Calculated properties

r²SCAN with HSE06 band edges run on Cd4OS3 (Pmn2_1), Nd at the Cd position (Nd_Cd), Wyckoff site 4b, x = 0.23, y = 0.68, z = 0.0, growth conditions minimizing the defect formation energy finished: defect formation enthalpy with the Fermi energy at midgap = 0.96 eV
r²SCAN with HSE06 band edges run on Cu2HfSe3 (copper hafnium selenide) (C2/m), missing Se atom (v_Se), Wyckoff position 4i (0.42, 0, 0.65), at the chemical potential limit that most favours the defect finished: defect formation enthalpy with the Fermi energy at midgap = 2.58 eV
r²SCAN with HSE06 band edges run on CaHfTi2O7 (P-1), Pm on Ca's site, site 2i at 0.25 0.5 0.5, in the growth that favours it most (remark: further charges may be stable) finished: defect formation enthalpy with the Fermi energy at midgap = -1.70 eV
r²SCAN with HSE06 band edges run on PtS (P42/mmc), Se on S's site, in the growth that favours it most finished: defect formation enthalpy with the Fermi energy at midgap = 0.21 eV
r²SCAN with HSE06 band edges run on LiAlGe (F-43m), Al on Ge's site, in the growth that favours it most finished: defect formation enthalpy with the Fermi energy at midgap = 0.75 eV
r²SCAN with HSE06 band edges run on anosovite-type Ta3N5, O at the N position (O_N), Wyckoff site 8f, x = 0, y = 0.05, z = 0.12, chemical potentials fixed by the decomposition phases finished: defect formation enthalpy with the Fermi energy at midgap = -0.76 eV
r²SCAN+rVV10 with HSE06 band edges run on ZnInGeAs3 (Cm), Zn on In's site, in the growth that favours it most finished: defect formation enthalpy with the Fermi energy at midgap = 0.06 eV
r²SCAN with HSE06 band edges run on Ruddlesden–Popper Ti2Nd2O5S2, antisite Nd on the Ti sublattice (Nd_Ti), growth conditions most conducive to defect formation finished: defect formation enthalpy with the Fermi energy at midgap = 1.41 eV
r²SCAN with HSE06 band edges run on Na2Ca3B5O8(SO4)2(OH)2Cl (C2/c), Li on Ca's site, site 4e at 0 0.39 0.25, in the growth that favours it most (remark: further charges may be stable) finished: defect formation enthalpy with the Fermi energy at midgap = -0.03 eV
r²SCAN with HSE06 band edges run on VK3O3S (P2_1/m), H interstitial defect (H_i), growth conditions most conducive to defect formation finished: defect formation enthalpy with the Fermi energy at midgap = 1.06 eV
r²SCAN with HSE06 band edges run on ScAl3N4 (Cm), Nd on Sc's site, in the growth that favours it most (remark: further charges may be stable) finished: defect formation enthalpy with the Fermi energy at midgap = 1.65 eV
r²SCAN with HSE06 band edges run on Ag6SiO4(SeO4) (I41/amd), P on Si's site, in equilibrium with the phases into which the crystal would decompose (remark: further charges may be stable) finished: defect formation enthalpy with the Fermi energy at midgap = 0.21 eV